Computed values

barium rhodium antimonide (Ba6RhSb2) (P31m, #157), neutral rhodium self-interstitial (Rh_{i}), 27-atom simulation cell, with respect to the elemental phases
functional: DFT-PBEsol
ΔEf: -0.58 eV

manganese nickel phosphide (MnNi5P) (P4/mmm, #123), neutral antisite nickel on the phosphorus sublattice (Ni_{P}), 28-atom simulation cell, with respect to the elemental phases
functional: DFT-r2SCAN
ΔEf: 3.73 eV

LaCrP2O8 (P-3), neutral Cr-on-P antisite, 36-atom cell, from the pure elements
functional: DFT-PBEsol
ΔEf: 2.59 eV

NbWS3Te (Pm, #6), neutral tungsten vacancy (V_{W}), 36-atom simulation cell, with respect to the elemental phases
functional: HSE06+D3(BJ)
remark: doubtful: it includes the strain energy of another functional's geometry
ΔEf: 4.72 eV

Hf3Zr2VN6 (P4mm), neutral N vacancy (site 4 of 6), 48-atom cell, from the pure elements
functional: PET-OMat-S (machine-learned potential)
remark: not the ground state
ΔEf: 3.27 eV

scandium iron germanide (ScFeGe) (P4/nmm, #129), neutral antisite scandium on the germanium sublattice (Sc_{Ge}), 24-atom simulation cell, with respect to the elemental phases
functional: DFT-PBEsol
ΔEf: 2.79 eV

Li2PbGeSe4 (I-42m), neutral Se-on-Pb antisite, 32-atom cell, from the pure elements
functional: DFT (LDA)
remark: doubtful: it includes the strain energy of another functional's geometry
ΔEf: 1.80 eV

mercury zinc sulfide (Hg3ZnS4) (P-43m, #215), neutral zinc self-interstitial (Zn_{i}), 32-atom simulation cell, with respect to the elemental phases
functional: DFT-r2SCAN
ΔEf: 0.77 eV

CaZn2 intermetallic (P63/mmc, #194), neutral zinc vacancy (V_{Zn}) (6-fold site), 36-atom supercell, Zn-rich conditions
functional: r²SCAN+D3(BJ)
ΔEf: 1.73 eV

Sc2ZrGa9 intermetallic (P4/mmm, #123), neutral gallium vacancy (V_{Ga}) (site 4 of 4), 24-atom simulation cell, with respect to the elemental phases
functional: DFT-r2SCAN
remark: doubtful
ΔEf: 0.36 eV

Bi2S2Se, neutral selenium vacancy (V_{Se}) in a sheet, 35-atom simulation cell, with respect to the elemental phases
functional: DFT-HSE06
remark: doubtful: it includes the strain energy of another functional's geometry
ΔEf: 2.14 eV

Nb4GeSe8 (P-1, #2), neutral antisite germanium on the niobium sublattice (Ge_{Nb}) (site 1 of 2), 26-atom simulation cell, with respect to the elemental phases
functional: rVV10
ΔEf: 3.06 eV

Mo4S7Te (Cm, #8), neutral molybdenum vacancy (V_{Mo}) (site 4 of 4), 24-atom simulation cell, with respect to the elemental phases
functional: r²SCAN+D3(BJ)
ΔEf: 5.05 eV

Hf2RhNiCu2Al2 (P-4m2, #115), neutral nickel vacancy (V_{Ni}), 32-atom simulation cell, with respect to the elemental phases
functional: DFT (LDA)
remark: doubtful: it includes the strain energy of another functional's geometry
ΔEf: 2.03 eV

SnPtS3Te (P3m1), neutral Te vacancy, 24-atom cell, from the pure elements
functional: vdW-DF
remark: doubtful: it relaxed to a cell whose proportions differ from the given one's by over 8%
ΔEf: -0.57 eV

Y2PtAg intermetallic (P4/mmm, #123), neutral antisite yttrium on the platinum sublattice (Y_{Pt}), 32-atom simulation cell, with respect to the elemental phases
functional: DFT-HSE06
remark: doubtful: it includes the strain energy of another functional's geometry
ΔEf: 3.80 eV